DFT results

Q: What does PBEsol give for a two-dimensional crystal of Bi6Te5SSe3 (remark: doubtful: the cell and its end members may not have kept one structure)?
A: The mixing energy relative to isostructural Bi2Te2Se and Bi2S2Se sheets is 11.93 meV atom⁻¹.